Simulation summary

r2SCAN+SOC predicts that W2RhC in P63/mmc has a formation energy of 0.04 eV per atom. r2SCAN-L predicts that BaNbRhAs2 in I-4m2 (remark: doubtful: it includes the strain energy of another functional's geometry) has a formation energy of -0.86 eV per atom. PET-OMat-S (machine-learned potential) gives MgSSeZn in Pmm2 a formation energy of -1.03 eV per atom. r2SCAN gives AcLuSe3 in Cmcm a formation energy of -2.27 eV per atom.